Simulation summary

Task: estimate the DFT-r2SCAN result for an O atom (neighbours Ga at 1.75 Å (which has 3 O), Ga at 1.90 Å (4 O), Zn at 1.96 Å (4 O); 2.95 Å from the defect) at an O vacancy (charge +2; the missing O was bonded to 2 In and 1 Ga; nearest metals In at 2.4 Å, Ga at 2.5 Å, In at 2.6 Å, Ga at 3.2 Å and In at 3.4 Å) in underdense amorphous InGaZnO₄ of density 5.24 g/cm³ (remark: such values missed their lab check; a learned potential made the glass).
Answer: ¹⁷O C_Q -5.22 MHz and quadrupolar asymmetry parameter ηQ 0.74